First-principles data

polar orthorhombic (Pca21) ZrO2 with Ca on 3.12% of the cation sites and Ta on 6.25% of the cation sites, stress-free, one quasi-random Zr29Ta2CaO64 cell, uniform polarization reversal with oxygen crossing the cation planes, through Pbcm | r2SCAN (remark: not checked against measurements) | ΔEsw (switching barrier) 141.7 meV per formula unit | relative energy of the reversed state (initial state = 0, dopants not redistributed) 0.1 meV per formula unit | Ps along c (ΔP/2) 68.0 μC/cm²
YF3(010), reaction YCl* + F* + HCl(g) → YCl2* + HF(g) at a top Y atom (originally bonded to 8 F), 1.66 nm² cell | ωB97M-V//r2SCAN+rVV10 (remark: not checked against measurements) | ΔE of ligand uptake 0.07 eV
fully H-covered Si(110) surface (one terminal H per first-layer Si), band of the antisymmetric Hf-Cl stretch of Cl bonded to Hf (2 modes per cell) at the reacting site after the step Si-H* + HfCl4 → Si-HfCl3* + HCl, slab model with a cell area of 1.3 nm² | rev-vdW-DF2 (remark: the product may have lower forms) | average length of the stretching bonds 2.309 angstrom
free-standing 1T-SnS₂ monolayer with Si at the S site | r2SCAN+rVV10 with spin–orbit coupling (remark: the same atoms are lower as another defect; such values missed their lab check) | charge-state transition level (2+/+) referenced to the VBM 0.70 eV | charge-state transition level (2+/+) under the CBM 1.25 eV | ε(+2/+1) vs. vacuum -6.41 eV
monoclinic ZrO₂ (space group P2₁/c), H interstitial, charge 0, spin 1/2, about C1 symmetry, nucleus: Zr with 7 O at 2.08 to 2.26 Å, 3.24 Å from the atom with the most spin | HSE06 (remark: hardly checked against measurements for such a metal; this charge is never the stable one; much of the isotropic part may be the PAW potential's error; the isotropic part is numerically unsure by about 3 MHz; the orbital term is left out, and may be large; the isotropic part lacks core polarization) | isotropic component of the ⁹¹Zr hyperfine tensor 23.0 MHz
monoclinic (P21/c) ZrO2 with Y on 6.25% of the cation sites, Ga on 6.25% of the cation sites and compensating vacancies on 3.12% of the O sites, stress-free, one quasi-random Zr28Y2Ga2O62 cell | LDA | mean static relative permittivity at constant strain 19.1 | lowest principal static dielectric constant at constant strain 16.5 | median principal value of the static relative permittivity tensor, constant strain 19.6 | largest principal low-frequency dielectric constant, clamped (fixed strain) 21.2
lanthanum-doped wurtzite Al₀.₆₇Sc₀.₃₃N (16.7% of cation sites), (0001) film under -2% biaxial strain, one quasirandom Al₂₄Sc₁₆La₈N₄₈ supercell, lowest of the unconstrained polarization-reversal paths found, 48 f.u. reversed | HSE06 on r2SCAN+rVV10 geometries (remark: not checked against measurements) | ΔEsw (switching barrier) 31.4 meV per formula unit
germanium-doped ZrO₂ in the monoclinic P21/c structure (12.5% of cation sites, layer-by-layer filling of adjoining cation planes perpendicular to the ferroelectric phase's a axis), Zr₂₈Ge₄O₆₄ supercell, zero stress | r2SCAN+rVV10 (remark: not checked against measurements) | mean electronic dielectric constant 4.83
amorphous In-Ga-Zn oxide (In:Ga:Zn = 1:1:2), In atom (bonded to 5 O; 3.68 Å from the defect) at interstitial H (charge -1; as H on metal; nearest metals Zn at 1.7 Å, In at 1.9 Å, Zn at 3.2 Å, Ga at 3.3 Å and Ga at 3.3 Å) | r2SCAN (remark: such values missed their lab check, which had only other elements; a learned potential made the glass; usually not the lowest form at this charge) | C_Q(¹¹⁵In) -88 MHz | quadrupolar asymmetry parameter ηQ 0.81
L12 Al3Sc(111) / 4 atomic planes of bcc W(110) / L12 Al3Sc(111) junction, bottom electrode first and aligned with the top one, 3:12:3 matched surface cells, up to 2.6% strain, close-packed rows parallel | RPBE (remark: the same calculation in r2SCAN missed its lab check; an idealized interface) | interfacial work of adhesion between W and the overlying Al₃Sc 3.44 J/m^2
loss of one O atom from adsorbed MoOBr₃ to the Mo(321) surface, leaving MoBr₃* and O* | harmonic transition-state theory on rev-vdW-DF2 (remark: this method missed its lab check on barriers; further bonds break past the saddle) | log10 of the forward rate coefficient in s⁻¹ at 200 °C 7.5 | log10 of the forward rate coefficient in s⁻¹ at 300 °C 8.6 | log10 of the forward rate coefficient in s⁻¹ at 400 °C 9.4
clean TiN (100) facet, reaction MoCp2H2 → MoH2(C5H5)* + C5H5* (MoCp2H2 = bis(cyclopentadienyl)dihydridomolybdenum) at a full inhibitor layer of butanethiol (bound by BuSH → C4H9S* + ½ H2; 5.6 per nm²), less one molecule per cell,, 1.78 nm² periodic slab model | r2SCAN+rVV10 (remark: not checked against measurements; from a constrained structure, not a true saddle; the inhibitors move aside, over an unknown barrier; the reference layer relaxed to a lower form) | TS energy relative to separated reactants 3.11 eV | activation barrier from the adsorbed state 3.62 eV | inhibitor-induced shift in transition-state energy (inhibited minus uninhibited surface, each at its best site) 5.19 eV
Hf₀.₅Zr₀.₅O₂:Ga (Pca2₁, 6.25% cation-site substitution, 1.56% of O sites vacant for charge balance), (111) layer under equibiaxial strain of 0%, one Hf₁₅Zr₁₅Ga₂O₆₃ special quasi-random cell, domain-wall-free polarization reversal through the tetragonal phase | r2SCAN+rVV10 (remark: the tetragonal structure is distorted) | V‡ per cation site 33.62 Å^3 | computed bandgap energy (at the transition state) 4.04 eV
bare CaO(100), reaction Ca(acac)2* + 2 H* (on O) → Ca vacancy holding 2 H + Ca(acac)2(g) at a top Ca atom (originally bonded to 5 O), 1.37 nm² cell | RPBE//r2SCAN+rVV10 (remark: not checked against measurements) | desorption energy of the etching product 1.14 eV
amorphous HfO₂ with 6.7×10¹⁴ OH/cm², inhibitor layer of butanethiol (bound by BuSH + OH* → C4H9S* + H2O), 1.19 nm² periodic slab model | rev-vdW-DF2//r2SCAN+rVV10 (remark: r2SCAN+rVV10 missed its lab check on layers' densities and losses; one patch of a glass that a learned potential made) | reaction energy per molecule for raising the grafting density from 0 to 0.8 nm⁻² -0.12 eV | reaction energy per molecule for raising the grafting density from 0.8 to 1.7 nm⁻² -0.09 eV | reaction energy per molecule for raising the grafting density from 1.7 to 2.5 nm⁻² -0.12 eV | reaction energy per molecule for raising the grafting density from 2.5 to 3.3 nm⁻² -0.12 eV | reaction energy per molecule for raising the grafting density from 3.3 to 4.2 nm⁻² 0.55 eV
the gas-phase dissociation AcOH → CH3CO + OH, parent molecule: acetic acid | B2GP-PLYP-D3(BJ)//ωB97X-D3(BJ) (remark: not checked against measurements) | dissociation energy at 0 K 4.56 eV
α-cristobalite SiO2(101) with 4.9 single silanols per nm², band of the O-H stretch of weakly hydrogen-bonded OH bonded to Si (the lower in wavenumber of 2 such; one mode per cell) at the reacting site before the step Hf-O-H* + ZrCl4 → Hf-O-ZrCl3* + HCl (earlier: HfCl4 binds at O-H and loses Cl as HCl, then H2O replaces the grafted group's Cl with OH, releasing HCl (three times)), 1.6 nm² cell | rev-vdW-DF2 | average length of the stretching bonds 0.981 angstrom
HfO₂:Ba (Pca2₁, 3.12% cation-site substitution, 1.56% of O sites vacant for charge balance), (111) film, +2% epitaxial strain, one Hf₃₁BaO₆₃ SQS supercell | r2SCAN+rVV10 | Bader charge of Ba (average) 1.53 e | Bader charge of Hf (average) 2.73 e | Bader charge of O (average) -1.37 e
CaSi2 (space group I41/amd), r2SCAN structure | PBEsol + Boltzmann transport with a constant relaxation time (remark: the same calculation in r2SCAN missed its lab check on Hall coefficients for a constant mean free path) | ordinary Hall coefficient R0 at 295 K in a weak field parallel to a (negative for electron-like carriers) 1.48 ×10⁻¹⁰ m³/C | weak-field ordinary Hall constant at 295 K for a c-axis field (positive if hole-like) 1.96 ×10⁻¹⁰ m³/C | orientationally averaged weak-field ordinary Hall coefficient at 295 K 1.64 ×10⁻¹⁰ m³/C
(10-10) surface of β-Si₃N₄ with NH₂ and NH coverages of 4.5 and 4.5 nm⁻², surface N atom (bonded to 2 H and Si, and to Hf of the adsorbate; donating an H bond to Cl, donating an H bond to N; level with the adsorbate-free surface's top heavy atom; one of 2 alike) beside intact adsorbed HfCl4, surface coverage 0.76 nm⁻² | PBEsol ΔSCF on r2SCAN+rVV10 geometries (remark: its lab check passed, but had no case like this) | N 1s binding energy (referenced to the vacuum level of the adsorbate-free surface, calibrated to one measured line) 402.71 eV | nitrogen 1s core-electron binding energy shift (ΔCEBE) from the same level in the substrate 1.23 eV
first transition state in the aqueous cleavage of the Si-O bond of Si(OH)-O at a corner of the cube Si8O12, whose other corners bear H (a cluster model of SiO2) by H3PO4, 3 further explicit waters, etchant at 1 mol/L, associative path; at this point: Si-O forms | B3LYP-D4/C-PCM | Si-O bond distance (bond to the leaving group) 1.693 angstrom | imaginary frequency magnitude 88 cm⁻¹ | silicon–oxygen separation along the forming bond 2.123 angstrom | attack angle relative to the bond to the leaving group 175 °
amorphous ternary oxide containing indium and gallium in a mole ratio of 2 to 1, O atom (bonded to 2 In and 2 Ga; 2.75 Å from the defect) at interstitial H (charge +1; as a hydroxyl; nearest metals Ga at 2.4 Å, In at 2.4 Å, Ga at 2.6 Å, Ga at 2.6 Å and In at 2.8 Å) | r2SCAN (remark: such values missed their lab check; a learned potential made the glass; includes a lasting rearrangement of the glass) | C_Q (e²qQ/h) of ¹⁷O -2.06 MHz | quadrupolar asymmetry parameter ηQ 0.38
phosphorus-doped oxide (PSG) with 1 P per 8 Si (Si₃₂P₄O₇₄ cell), reaction Si-O + NH3 → Si-NH2 + H-O of one molecule with one Si-O bond, at one 1.63 Å bond picked for a low transition state and for a low product, with the attacked Si bonded to 4 O, and the leaving O to 1 P and 1 Si at an angle of 155° to the bond, at the transition state | r2SCAN+rVV10 (remark: the glass is a bond-switching model; a higher saddle may lie on the way) | imaginary frequency ωi of the unstable mode in an otherwise rigid glass 82 cm⁻¹ | d(Si–O) between the attacked and leaving atoms 3.15 angstrom | distance from the molecule-derived N to the attacked Si site 1.70 angstrom | separation between the incoming molecule's N and the transferred H 1.69 angstrom | O···H distance (leaving atom to transferred atom) 1.01 angstrom
gas-phase elimination of the OH⁻ anion from RuO₂(OH)₂⁻ to leave RuO₂(OH) | ωB97M-V//ωB97X-D3(BJ) (remark: not checked against measurements) | dissociation energy at 0 K 3.71 eV
Os_W point defect in suspended monolayer 2H-WSe₂ | dielectric-dependent range-separated hybrid r2SCAN | favored charge state with the Fermi energy at the gap centre 0.00 e | maximum stable defect charge q_max 2 e | lowest stable charge state -1 e
Sb-doped 4H-SiC (P6₃mc, 3.0×10²¹ cm⁻³, 6.25% of C sites substituted), neutral impurity under periodic boundary conditions, hexagonal-layer site surrounded by 4 Si, site-symmetry group 3m, cell held at the undoped r2SCAN lattice, without spin-orbit coupling | TASK on r2SCAN geometries (remark: not checked against measurements; another form is close in energy, and other methods may prefer it; the valence band edge is ill-defined) | computed mean energy of the lowest minority-spin impurity band in the gap (above the valence band edge) 0.28 eV | computed bottom of the lowest minority-spin impurity band in the gap (above the valence band edge) -0.19 eV | computed top of the lowest minority-spin impurity band in the gap (above the valence band edge) 1.40 eV | lowest in-gap impurity-band occupancy (minority spin) 100 % | share on Sb of the lowest minority-spin impurity band in the gap 36 % | contribution from atoms neighbouring the Sb impurity to the lowest-lying minority-spin defect band in the gap 16 %
Al₄La (space group I4/mmm), r2SCAN-relaxed structure | r2SCAN with spin–orbit coupling + Boltzmann transport with a constant mean free path (remark: the same calculation in r2SCAN missed its lab check) | apparent carrier concentration from the magnitude of the mean Hall coefficient at 295 K 2.16 ×10²² cm⁻³ | Hall mobility per nm of mean free path at 295 K 2.16 cm2/V·s
amorphous Ga-Zn oxide (Ga:Zn = 1:5), Ga atom (bonded to 4 O; 3.59 Å from the defect) at an O vacancy holding one H (charge -1; as H on metal; the missing O was bonded to 1 Ga and 3 Zn; nearest metals Zn at 1.4 Å, Zn at 1.9 Å, Zn at 2.0 Å, Ga at 2.3 Å and Zn at 3.3 Å) | HSE06 on r2SCAN geometries (remark: such values missed their lab check; a learned potential made the glass; it may ionize in a larger cell; metals trap two of the electrons, and in HSE06 such forms are almost never as stable as charge +1) | ⁷¹Ga NMR quadrupolar coupling parameter C_Q 6.2 MHz
gas-phase reaction IrO2 → IrO + O | r2SCAN+rVV10//PBE0-D3(BJ) (remark: not checked against measurements; spin-orbit coupling is treated only roughly) | molar reaction enthalpy at 298 K 547.0 kJ/mol
Langmuir–Hinshelwood step cyclo[C(C(CH₂)₂)CH(O)CHC(C)CHCH](a) + O(a) → cyclo[C(C(CH)(CH₂))CH(O)CHC(C)CHCH](a) + OH(a) over Ru(0001) | rev-vdW-DF2 | length of the breaking C-H bond in the transition state 1.50 angstrom | TS H···O distance (bond formation) 1.25 angstrom | transition-state imaginary-mode wavenumber with immobile slab atoms, sign dropped 1573 cm⁻¹ | net Bader charge of the adsorbate at the transition state -2.23 e | ΔE_ZPE‡ for the forward reaction -0.19 eV
gaseous Cr(acac)3, name: tris(acetylacetonato)chromium | PBE0-D3(BJ)//ωB97X-D3(BJ) (remark: not checked against measurements) | first vertical ionization energy 7.49 eV | vertical electron affinity 0.39 eV
zinc-blende ZnSe (space group F-43m), Hf on Zn's site | r2SCAN | closest hafnium–selenium distance, charge state +1 2.55 angstrom | off-centre displacement of the Hf atom at charge +1 0.07 angstrom